DFT results

PBE+U gives Cr3Co3O8 in R-3m a cell parameter a of 5.960 Å and a lattice parameter c of 14.37 Å.
DFT-PBE gives monoclinic KLiH2O2 in Pm (-1% biaxial strain in the (100) plane) a cell parameter a of 4.272 Å, a b lattice parameter of 3.573 Å, a lattice parameter c of 5.481 Å, a crystal density of 1.670 g/cm^3, a mean nearest-neighbour distance of 1.406 Å and a shortest H nearest-neighbour distance of 0.969 Å.